Computed values

Within SevenNet-0 (machine-learned potential), orthorhombic ordered Zr0.5Ti0.5NiGe (No. 31) is found to have a bulk modulus of 152 GPa.

tetragonal Ru2CuAl (No. 123) was studied in PBEsol, where its bulk modulus equals 233 GPa.